- HfZrTiSe6 in P312, (0001) in-plane biaxial strain of +1.5%, no out-of-plane cell relaxation: HSE06+D3 average nearest-neighbor distance ⟨dNN⟩ 2.600 Å, minimum first-shell coordination distance d_min of Zr 2.684 Å, maximum first-shell bond length around zirconium 2.684 Å
- Mo2SSe2Te in P3m1, +3% biaxial strain in the (0001) plane, other dimensions held: r²SCAN+rVV10 average nearest-neighbor distance ⟨dNN⟩ 2.552 Å, minimum first-shell coordination distance d_min of Se 2.548 Å, maximum first-shell bond length around selenium 2.570 Å
- PtCuAl2 in Imm2, on the lattice of NiCuAl2: PBEsol average nearest-neighbor distance ⟨dNN⟩ 2.497 Å, average distance from the Pt site to its 12 nearest neighbors 2.630 Å
- CuGeSiP3 in Cm, -2.25% biaxial strain in the (100) plane, other dimensions held: r2SCAN average nearest-neighbor distance ⟨dNN⟩ 2.211 Å, minimum first-shell coordination distance d_min of Ge 2.242 Å, maximum first-shell bond length around germanium 2.398 Å
- Ta3Cr2 in I4/mmm, (001) in-plane biaxial strain of +3.6%, no out-of-plane cell relaxation: r2SCAN average nearest-neighbor distance ⟨dNN⟩ 2.719 Å, minimum first-shell coordination distance d_min of Ta 2.707 Å, maximum first-shell bond length around tantalum 3.323 Å
- Cu in Fm-3m, +3% uniaxial strain along [001], other dimensions held: r2SCAN average nearest-neighbor distance ⟨dNN⟩ 2.532 Å, minimum first-shell coordination distance d_min of Cu 2.532 Å, maximum first-shell bond length around copper 2.570 Å
- Au5Cd in P-62m: r2SCAN average nearest-neighbor distance ⟨dNN⟩ 2.915 Å, lattice parameter a 5.056 Å, unit-cell edge length c 4.857 Å, average distance from the Cd site to its 12 nearest neighbors 2.940 Å
- BaAuSeF in P4/nmm, on the lattice of BaAgSeF: PBEsol average nearest-neighbor distance ⟨dNN⟩ 2.688 Å, average distance from the Au site to its 8 nearest neighbors 2.892 Å
- NaLuSe2 in R-3m, same cell size and shape as NaGdSe2: PBEsol average nearest-neighbor distance ⟨dNN⟩ 2.889 Å, average distance from the Lu site to its 6 nearest neighbors 2.833 Å
- KV2S2O in P4/mmm, (001) in-plane biaxial strain of +1.6%, no out-of-plane cell relaxation: PBEsol average nearest-neighbor distance ⟨dNN⟩ 2.377 Å, minimum first-shell coordination distance d_min of K 3.362 Å, maximum first-shell bond length around potassium 3.966 Å
- Li2Ba2SbBi in P-6m2, +4.5% shear, axes [0001] and [11-20]: HSE06 average nearest-neighbor distance ⟨dNN⟩ 3.097 Å, minimum first-shell coordination distance d_min of Ba 3.580 Å, maximum first-shell bond length around barium 3.755 Å
- FeCoNi2 in Pmm2, +1.5% shear, axes [001] and [100]: PBEsol average nearest-neighbor distance ⟨dNN⟩ 2.436 Å, minimum first-shell coordination distance d_min of Co 2.427 Å, maximum first-shell bond length around cobalt 2.487 Å
- boron subarsenide in R-3m, +2.25% shear, axes [0001] and [11-20]: PBEsol average nearest-neighbor distance ⟨dNN⟩ 1.778 Å, minimum first-shell coordination distance d_min of B 1.720 Å, maximum first-shell bond length around boron 2.003 Å
- La2MnO4 in Cmce, same cell size and shape as La2CuO4: PBEsol average nearest-neighbor distance ⟨dNN⟩ 2.138 Å, average distance from the Mn site to its 4 nearest neighbors 1.897 Å
- Rh5Cu2 in Immm, +2.4% uniaxial deformation along [001], cell otherwise fixed: r2SCAN average nearest-neighbor distance ⟨dNN⟩ 2.661 Å, minimum first-shell coordination distance d_min of Rh 2.659 Å, maximum first-shell bond length around rhodium 2.727 Å
- Zr2Cu3AgGe4 in C222, same cell size and shape as Zr2Cu3AgSi4: r2SCAN average nearest-neighbor distance ⟨dNN⟩ 2.452 Å, average distance from the Ge site to its 5 nearest neighbors 2.371 Å